DFT results

Q: What does r2SCAN+rVV10 give for the reaction O-H* + Hf(NO3)4 → O-Hf(NO3)3* + HNO3 at a full inhibitor layer of (dimethylamino)trimethylsilane (bound by SiMe3(NMe2) + H* → SiC3H9* + C2H7N; 2.8 per nm²) on amorphous SiO2 film surface with an areal OH density of 4.1/nm² (in-plane cell area 1.45 nm²) (remark: not checked against measurements; one patch of a glass that a learned potential made; the slab has a lower form)?
A: The transition-state energy (relative to the separated reactants) is 1.40 eV, the activation barrier (from the adsorbed state) is 2.13 eV, the shift of the transition-state energy by the inhibitor (inhibited less uninhibited surface, each at its best site) is 1.90 eV, the reaction energy (from the separated reactants to the adsorbed products) is 1.23 eV and the reaction energy (from the separated reactants to the separated products) is 1.36 eV.